Simulation summary

Within HSE12+SOC, the Nb₃Zr₂Hf₂N₇(100) surface [No. 12] (9.9 Å slab) is found to have a calculated band gap of 0.00 eV.
the GaBiO₃(001) surface [No. 62] (10.8 Å slab) was studied in GGA-PBEsol (remark: doubtful: the cells may differ in a second way, such as a distortion that only some of them made, so their differences needn't come from the stated change), where its ionization potential equals 4.88 eV.
AlZnCa [No. 44] was studied in SevenNet-l3i5 (machine-learned potential), where its lowest optical phonon at the zone centre (negative if imaginary) equals 76.20 cm⁻¹.
Within PET-OMat-S (machine-learned potential), Ni₄Co₃ [No. 139] is found to have a shear modulus (Hill average) of 97.66 GPa, a Young's modulus (Hill average) of 249.4 GPa, an elastic constant C11 of 353.1 GPa, an elastic constant C12 of 65.84 GPa, an elastic constant C13 of 144.3 GPa and an elastic constant C33 of 263.9 GPa.
Within HISS, the Ni₃Ta(0001) surface [No. 166] (6.4 Å slab) is found to have a calculated band gap of 0.00 eV.
Within optB88-vdW, a neutral Ti-on-I antisite in TiBr2I [Ama2] (32-atom cell, from the pure elements) (remark: doubtful: it includes the strain energy of another functional's geometry) is found to have a formation energy of 3.12 eV.
Within HSEsol, the Mn₄V₅Ti(110) surface [No. 123] (8.1 Å slab) is found to have a density of states within about 0.2 eV of the Fermi level of 0.580 states/eV per atom.
Within GGA-PBEsol, K2NiF4-type Ca2GeO4 [I4/mmm] is found to have a calculated band gap of 3.13 eV.